First-principles data

PBE run on ordered In0.4Al0.6As0.8Sb0.2 in Cm, neutral V(Al) defect (site 1 of 3), 30 atoms/cell finished: mean outward NN displacement Δr around the defect = -0.112 Å, maximum change in position of a host atom = 0.589 Å
PBEsol run on corundum V2O3 in R-3c, F substituting for O, 1 in 24 finished: electronic density of states near the Fermi level (within about 0.4 eV) = 0.535 states/eV per atom, electron spin polarization in an energy window around EF = 22.23 %, M_tot per cell = 17.8 μB, largest atomic spin magnetic moment = 0.970 μB
PBE run on In (indium), slab cut parallel to the (001) plane, t ≈ 11 Å, outermost In atoms replaced with Ag finished: work function Φ = 4.1 eV
PBEsol run on Al2B3As3P2 in Cm (remark: doubtful: the gap is so narrow that the bands may be crossed or inverted) finished: theoretical E_gap = 0.1 eV
LDA run on Sb4Te3Se3 in Cm, (010) surface, 6.2 Å film finished: electron affinity = 4.5 eV
PBE run on Bi1 La1 O3 in R3c, Sn(Bi) defect, substituted fraction x = 1/6 (remark: doubtful: it includes the strain energy of another functional's geometry) finished: ΔE_sub = 0.3 eV
LAK run on Hf2 N2 Zr1 in P2/m (remark: doubtful: it includes the strain energy of another functional's geometry) finished: formation energy from the elements = -1.5 eV per atom
r2SCAN run on Al1 C1 Nb1 W1 in P6_3mc, Pb(Al) defect, substituted fraction x = 1/8 finished: ΔE_sub = 2.1 eV
PET-OMat-S (machine-learned potential) run on Pb1 Sn1 in Pmma finished: formation energy from the elements = 0.2 eV per atom
WC run on Cr1 Li1 S1 Se1 in R3m finished: largest atomic spin magnetic moment = 2.776 μB
PBE run on Co1 Ge1 Ni1 Si3, slab cut parallel to the (11-20) plane, t ≈ 8 Å, outermost Co atoms replaced with Ir finished: average nearest-neighbor distance ⟨dNN⟩ = 2.357 Å, distance between the outermost atomic planes = 6.380 Å, distance from a substituted site to the nearest host atom in the film = 2.397 Å
PBEsol run on ordered Ta0.75Nb0.25SiC2 in I-4m2 finished: electronic density of states near the Fermi level (within about 0.4 eV) = 0.512 states/eV per atom
PBE run on ZnSiN2 in R-3m finished: V/N = 9 Å³/atom
PBEsol run on C2 Hf1 Si1 in R3m, (11-20)-oriented surface, 8.2 Å thick film finished: ionization potential (IP) = 3.8 eV
r2SCAN run on MgHgSeTe in R3m, (11-20) surface, 11.1 Å film (remark: doubtful: it includes the strain energy of another functional's geometry) finished: E_surf = 0.3 J/m2
PBE run on Al1 Ga2 N6 Sc3 in C2/m finished: average nearest-neighbor distance around Ga (CN = 6) = 2.169 Å, average nearest-neighbor distance around Al (CN = 6) = 2.115 Å
PBE run on Ba2TiNbS6 in P-3m1, (10-10) surface, 17.3 Å film (remark: doubtful: it includes the strain energy of another functional's geometry) finished: E_surf = 0.3 J/m2
PBE+D4 run on Ga1 In1 S3 in R32, (10-10)-oriented surface, 7.4 Å thick film finished: electron affinity = 4.9 eV
PBE run on Pb2 W1 in P6_222, (0001)-oriented surface, 12.7 Å thick film finished: E_surf = 0.4 J/m2
LDA run on MgSiTe3 in R3m, sheet, 2 layers (remark: doubtful) finished: work function Φ = 5.1 eV
HSE06@PBE run on RbTlO in P4/nmm, (100) surface, 10.2 Å film finished: electron affinity = 2.8 eV
PBEsol run on rock-salt HfN in Fm-3m, neutral N interstitial, 32-atom cell, Hf-rich (remark: doubtful) finished: E_f = 6.9 eV
PBE run on Si (silicon) finished: G_Hill = 63.63 GPa, Hill Young's modulus EH = 154.3 GPa, elastic stiffness c11 = 154.8 GPa, elastic stiffness c12 = 56.74 GPa, elastic stiffness c44 = 75.76 GPa, VRH Poisson's ratio = 0.212; vs measured: shear modulus 66.6 GPa (isotropic aggregate from single-crystal data), Young's modulus 160 GPa (298 K), C11 166 GPa (cubic, single crystal, 298 K), C12 64 GPa (single crystal, 300 K), C44 79.6 GPa (diamond, single crystal, pure), Poisson's ratio 0.28 (298 K)
PBE run on CaF2 in I4/mmm, O substituting for F, under -2% of biaxial strain in the (001) plane, 25% O finished: M_tot per cell = 1 μB, largest atomic spin magnetic moment = 0.831 μB